Simulation summary

compound, case, method, remark, intrinsic-atomic-orbital (IAO) charge of C (ground state) [e]
SiO2-covered 4H-SiC(1-100), C atom (bonded to 3 Si at 1.79 to 1.80 Å; 1.7 Å from the defect's centre; 0.4 Å into the 4H-SiC from the interface) at interstitial H (charge -1; 1.2 Å into the amorphous SiO2 from the interface) in a stack, hybrid DFT (HSE06), "one small model of the interface; its carriers may lie in a trap of the stack's own; the H stays a proton, with its electrons on the stack's own atoms", -1.22